Computed values

With optB88-vdW, we obtain for Al1 Hf1 N2 Y1 Zr3 in No. 156 (at 5 gigapascals) an electronic density of states at the Fermi level N(EF) of 0.580 states/eV per atom.

Calculations on Ta4C3N in Fmm2 (+1.12% shear strain between [100] and [010]) with DFT-PBEsol yield an electronic density of states at the Fermi level N(EF) of 0.618 states/eV per atom, an E(ε) − E(0) of 0.580 meV atom⁻¹ and a tangential stress of 1.489 GPa.

With DFT-PBE, we obtain for As1 Br1 In1 Tl1 in No. 69 (biaxial ε∥ = -1%, (100) plane) an electronic density of states at the Fermi level N(EF) of 0.199 states/eV per atom, an E(ε) − E(0) of 0.462 meV atom⁻¹ and an average of the two in-plane principal stresses (tension taken as positive) of -0.340 GPa.

Calculations on Mg1 P2 Se6 Ti1 in No. 5 with rev-vdW-DF2 (remark: not the ground state) yield an electronic density of states at the Fermi level N(EF) of 0.578 states/eV per atom, an electron spin polarization in an energy window around EF of 64.70 % and a maximum site-projected spin moment of 0.720 μ_B.

With DFT-PBEsol, we obtain for Al2 Ir1 Ta1 in No. 119 (under uniaxial strain of +2.4% in the [110] direction, other dimensions fixed) an electronic density of states at the Fermi level N(EF) of 0.573 states/eV per atom, an average Fermi velocity of 3.429 10⁵ m/s, an E(ε) − E(0) of 8.308 meV atom⁻¹ and a uniaxial stress (tension positive) of 7.230 GPa.

Calculations on rock-salt ScBi in No. 225 with DFT-PBE yield an electronic density of states at the Fermi level N(EF) of 0.191 states/eV per atom and an average Fermi velocity of 6.132 10⁵ m/s.

With DFT-PBE, we obtain for NiMoP in P-62m an electronic density of states at the Fermi level N(EF) of 0.903 states/eV per atom.

Calculations on Al3 Sn1 Ti1 Zr3 in No. 6 (same cell size and shape as Zr₃TiGaAl₃) with PW91 (remark: doubtful) yield an electronic density of states at the Fermi level N(EF) of 0.592 states/eV per atom.

With DFT-PBE, we obtain for Nb1 O6 Sn1 Sr2 in No. 123 (at 12 gigapascals) an electronic density of states at the Fermi level N(EF) of 0.386 states/eV per atom.

Calculations on Ni1 Pt1 Si2 in No. 26 (biaxial ε∥ = -0.75%, (001) plane) with DFT (r2SCAN) yield an electronic density of states at the Fermi level N(EF) of 0.211 states/eV per atom, an E(ε) − E(0) of 1.494 meV atom⁻¹ and an average of the two in-plane principal stresses (tension taken as positive) of -2.505 GPa.

With DFT-PBEsol, we obtain for Si1 Ta2 in No. 140 (biaxial ε∥ = +1%, (100) plane) an electronic density of states at the Fermi level N(EF) of 0.518 states/eV per atom.

With DFT (LDA), we obtain for ordered Sn₀.₂₅Si₀.₇₅ in No. 160 (same cell size and shape as GeSi₃) an electronic density of states at the Fermi level N(EF) of 0.074 states/eV per atom.

Calculations on C1 Ge1 Pb1 Si1 in No. 160 (same cell size and shape as SnSiGeC) with WC yield an electronic density of states at the Fermi level N(EF) of 0.040 states/eV per atom.

Calculations on Au4 P4 Pb1 Sn1 in No. 38 (biaxial ε∥ = -0.75%, (001) plane) with DFT (r2SCAN) (remark: doubtful) yield an electronic density of states at the Fermi level N(EF) of 0.313 states/eV per atom.

Calculations on Cu1 Ni1 V1 in No. 44 (uniaxial [001] strain of +1.5%) with vdW-DF-cx yield an electronic density of states at the Fermi level N(EF) of 0.668 states/eV per atom and an average Fermi velocity of 3.500 10⁵ m/s.

With DFT-PBE, we obtain for Fe1 Mg1 Te2 in No. 115 (remark: not the ground state) an electronic density of states at the Fermi level N(EF) of 1.030 states/eV per atom, an average Fermi velocity of 0.675 10⁵ m/s, an electron spin polarization in an energy window around EF of -88.79 % and a maximum site-projected spin moment of 3.098 μ_B.

Calculations on Ge1 Ta1 in No. 216 with DFT-PBE yield an electronic density of states at the Fermi level N(EF) of 0.816 states/eV per atom and an average Fermi velocity of 3.895 10⁵ m/s.

Calculations on C4 Hf1 Ta3 in No. 47 with optB86b-vdW (remark: doubtful: the k-mesh, or the interpolation on it, may be too coarse) yield an electronic density of states at the Fermi level N(EF) of 0.344 states/eV per atom.

With LAK, we obtain for Pt an electronic density of states at the Fermi level N(EF) of 2.068 states/eV per atom, an average Fermi velocity of 3.785 10⁵ m/s, an arithmetic mean of the Voigt and Reuss shear moduli of 34.71 GPa, an aggregate Young's modulus Y (VRH) of 98.63 GPa, a c11 of 248.9 GPa and a c12 of 187.4 GPa. Experimentally, it has a shear modulus of 63.7 GPa (fcc), a Young's modulus of 166 GPa (fcc), a C11 of 346.7 GPa (single crystal, 300 K) and a C12 of 250.7 GPa (cubic, single crystal).

Calculations on Pb1 Si1 in No. 225 with DFT-PBE yield an electronic density of states at the Fermi level N(EF) of 0.609 states/eV per atom and an average Fermi velocity of 13.14 10⁵ m/s.

Calculations on L11 NiCu in No. 166 (at 6 gigapascals) with DFT (LDA) yield an electronic density of states at the Fermi level N(EF) of 0.745 states/eV per atom and an average Fermi velocity of 4.022 10⁵ m/s.

Calculations on A15 Mo₃Pt in No. 223 with DFT-PBEsol yield an electronic density of states at the Fermi level N(EF) of 0.869 states/eV per atom.

Calculations on tetragonal BaNi₂As₂ in No. 139 (biaxial ε∥ = +1.5%, (001) plane) with DFT-PBEsol yield an electronic density of states at the Fermi level N(EF) of 0.726 states/eV per atom, an E(ε) − E(0) of 2.178 meV atom⁻¹ and an average of the two in-plane principal stresses (tension taken as positive) of 1.367 GPa.

With DFT-PBEsol, we obtain for Co1 Cu2 Ti1 in No. 99 (under biaxial strain of +1.5% in the (001) plane, other dimensions fixed) an electronic density of states at the Fermi level N(EF) of 0.485 states/eV per atom, an average Fermi velocity of 3.373 10⁵ m/s, an E(ε) − E(0) of 6.210 meV atom⁻¹ and an average of the two in-plane principal stresses (tension taken as positive) of 5.585 GPa.

With DFT-PBEsol, we obtain for NbMoSe2S2 in P3m1 an electronic density of states at the Fermi level N(EF) of 0.486 states/eV per atom.

With DFT-PBE, we obtain for SnPbGe2 in P-4m2 an electronic density of states at the Fermi level N(EF) of 0.103 states/eV per atom.

Calculations on ordered Ta₀.₅Nb₀.₅C in No. 187 (biaxial ε∥ = +2.25%, (101̄0) plane) with DFT-PBEsol yield an electronic density of states at the Fermi level N(EF) of 0.837 states/eV per atom, an average Fermi velocity of 3.583 10⁵ m/s, an E(ε) − E(0) of 22.20 meV atom⁻¹ and an average of the two in-plane principal stresses (tension taken as positive) of 13.69 GPa.

Calculations on ordered Ta₀.₇₅Nb₀.₂₅C in No. 221 (biaxial ε∥ = +1.6%, (001) plane) with DFT-PBEsol yield an electronic density of states at the Fermi level N(EF) of 0.348 states/eV per atom.

Calculations on Ir1 Ni1 O6 Sr2 in No. 87 (at 16 gigapascals) with r2SCAN+rVV10 (remark: doubtful: the run may have ended in a false, metastable or unconverged electronic or spin state) yield an electronic density of states at the Fermi level N(EF) of 1.088 states/eV per atom and a maximum site-projected spin moment of 0.000 μ_B.

Calculations on Hf1 Si2 V1 in No. 65 (same cell size and shape as TiVSi₂) with DFT-PBEsol yield an electronic density of states at the Fermi level N(EF) of 0.447 states/eV per atom and an average Fermi velocity of 4.236 10⁵ m/s.

Calculations on Al4 C2 Si1 in No. 160 with DFT (r2SCAN) yield an electronic density of states at the Fermi level N(EF) of 0.399 states/eV per atom.

Calculations on Ni2Ag3Cu2Ga in Pmmm (-3% biaxial strain in the (001) plane, other dimensions held) with DFT-PBE yield an electronic density of states at the Fermi level N(EF) of 0.278 states/eV per atom.